[GGA-PBEsol] Ba2TlSbO6 in R-3, rhombohedral: softest optical mode frequency at q = 0 (negative if unstable) = 36.56 cm^-1
[GGA-PBEsol] Ta-W-Al compound TaWAl10 in P312, trigonal: single-crystal elastic constant C33 = 266.5 GPa, single-crystal elastic constant C44 = 98.46 GPa, Hill-averaged Poisson ratio = 0.200, isotropic aggregate VP = 6.635 km s⁻¹, polycrystalline transverse sound velocity = 4.062 km s⁻¹, θD from the mean sound velocity = 535.0 K